Simulation summary

Within HSE06, CsRb3Gd4Te8 in R-3m is found to have a magnetic moment of 1.8 μB/atom. Within PBEsol, Ta2Ir5Mn in No. 38 is found to have a magnetic moment of 0.3 μB/atom. HfTa2TiO8 in No. 10 (at a pressure of 2.5 GPa) was studied in PBEsol, where its magnetic moment equals 0.1 μB/atom. VMn2Ge in No. 123 ((100) plane strained biaxially by +1.2%) was studied in PBEsol, where its magnetic moment equals 0.2 μB/atom. LiMnAs in P4/nmm (+0.5% biaxial strain in the (100) plane) was studied in LDA, where its magnetic moment equals 0.0 μB/atom. MnAlSn in No. 129 (up-up-down-down antiferromagnetic order) was studied in WC, where its magnetic moment equals 0.0 μB/atom. PuPd3C in No. 221 was studied in PBEsol+SOC, where its magnetic moment equals 0.9 μB/atom. CeGa in No. 63 was studied in AM05, where its magnetic moment equals 0.4 μB/atom. InFeIr2 in No. 123 (P4/mmm-ordered, unlike-pair fraction 33%) was studied in r2SCAN, where its magnetic moment equals 1.0 μB/atom. Within GAM, VFe3PtNi in Pmm2 (at 2.5 GPa) (remark: doubtful) is found to have a magnetic moment of 1.2 μB/atom. MnPd5As in P4/mmm (-3% biaxial strain in the (001) plane) was studied in PBEsol (remark: not the ground state), where its magnetic moment equals 0.0 μB/atom. Within HSE06, Cr2Ga2S5 in No. 194 is found to have a magnetic moment of 0.9 μB/atom. Co5Al7 in Amm2 (+1.5% shear strain between [100] and [010]) was studied in HSE06 (remark: doubtful: the cells may be in different spin or electronic states, so their differences needn't come from the stated change), where its magnetic moment equals 0.5 μB/atom. Within PBEsol, B20 chromium monogermanide in No. 198 ((001) biaxial strain, ε∥ = -3%, ε⊥ = 0) is found to have a magnetic moment of 0.3 μB/atom. Within PBEsol, Mo2Ir3Co3 in Pm (+1.5% uniaxial strain along [100], other dimensions held) is found to have a magnetic moment of 0.1 μB/atom. Within HSE06, ZnGd3O in No. 166 is found to have a magnetic moment of 0.0 μB/atom. Within LDA (VWN), Mn3FeHg2Al2 in No. 69 is found to have a magnetic moment of 1.3 μB/atom. Within r2SCAN+rVV10, La2FeAlO6 in No. 225 (remark: doubtful: the run may have ended in a false, metastable or unconverged electronic or spin state) is found to have a magnetic moment of 0.2 μB/atom. Within vdW-DF2, Fe3Co3Pt4 in No. 156 is found to have a magnetic moment of 1.4 μB/atom. Within HSE06, Ba2LaRuO6 in R-3 (+3% uniaxial strain along [0001], other dimensions held) is found to have a magnetic moment of 0.3 μB/atom. MnFe2Al3 in Cmmm (at 4 GPa) was studied in PBEsol, where its magnetic moment equals 0.5 μB/atom. CrVCo4Al2 in No. 166 was studied in r2SCAN, where its magnetic moment equals 0.6 μB/atom. TiTaCo4Ni2 in No. 25 was studied in r2SCAN (remark: doubtful), where its magnetic moment equals 0.3 μB/atom. Within r2SCAN, Ir5RhCo10 in No. 21 (remark: doubtful) is found to have a magnetic moment of 1.4 μB/atom.